DFT results

| crystal | space group | method | result |
|---|---|---|---|
| Ca2Sn2O5Cl2 | I4/mmm | the study of doping limits (r2SCAN+rVV10, against HSE06's band edges) | n-type doping limit below the conduction-band bottom -0.19 eV; p-type doping limit above the valence-band top 1.86 eV |
| monoclinic SnCdAg2TeSe3 | Cm, No. 8 | the study of doping limits (r2SCAN+rVV10, against HSE06's band edges) | n-type doping limit below the conduction-band bottom -0.05 eV; p-type doping limit above the valence-band top 0.03 eV |
| tetragonal BeCd4S5 | I-4, No. 82 | the study of doping limits (r2SCAN, against HSE06's band edges) | n-type doping limit below the conduction-band bottom -0.47 eV; p-type doping limit above the valence-band top 0.03 eV; higher doping limit 0.03 eV |
| ilmenite-type VCuO3 | R-3, No. 148 | the study of doping limits (r2SCAN, against HSE06's band edges) | n-type doping limit below the conduction-band bottom 0.23 eV; p-type doping limit above the valence-band top 0.26 eV |
| monoclinic Ta2Ca2O7 | P21, No. 4 | the study of doping limits (r2SCAN, against HSE06's band edges) | n-type doping limit below the conduction-band bottom 0.23 eV; p-type doping limit above the valence-band top 1.56 eV |
| BaCu2SnSe4 | Ama2 | the study of doping limits (r2SCAN+rVV10, against HSE06's band edges) | n-type doping limit below the conduction-band bottom 0.51 eV; p-type doping limit above the valence-band top 0.20 eV; higher doping limit 0.51 eV |
| monoclinic CdCu2GeTeS3 | Cm, No. 8 | the study of doping limits (r2SCAN, against HSE06's band edges) | n-type doping limit below the conduction-band bottom 0.46 eV; p-type doping limit above the valence-band top 0.14 eV |
| monoclinic Cd2HgTe3 | Cc, No. 9 | the study of doping limits (r2SCAN+rVV10, against HSE06's band edges) | n-type doping limit below the conduction-band bottom -0.16 eV; p-type doping limit above the valence-band top -0.24 eV; lower doping limit -0.24 eV |